fcc Pt, N<sub>i</sub> migration, path: the lowest for long-range travel
functional: RPBE
remark: the same calculation in PBEsol missed its lab check
migration volume (positive if pressure raises the barrier): 2.0 Å³
slope of the migration barrier with tensile biaxial strain in the (111) plane (minimum over orientations): -102 meV/%
slope of the migration barrier with tensile biaxial strain in the (111) plane (maximum over orientations): 8 meV/%
slope of the migration barrier with tensile strain under uniaxial stress along [100] (minimum over orientations): -44 meV/%
slope of the migration barrier with tensile strain under uniaxial stress along [100] (maximum over orientations): 73 meV/%